crystal, space group, system, method, result, experiment
Al2W3TiC2, No. 156, "Mo_W defect (site 2 of 3), site fraction 1/12", DFT (PBEsol), lattice constant a 2.989 Å; lattice constant c 13.53 Å; mean distance from the doped site to its 3 nearest neighbours 2.123 Å; change in volume per atom 0.008 %, -
orthorhombic platinum monosilicide, -, "(100) surface, film thickness 11.1 Å", DFT (PBEsol), work function 5.06 eV, PtSi (Pnma): work function = 5.4 eV (300 K)
WIn5AlO12, No. 1, -, DFT (PBEsol), volume 11.9 Å³ per atom, -
zirconium titanate, No. 51, "(100) surface, film thickness 7.8 Å", DFT (PBEsol), surface energy 0.76 J/m², -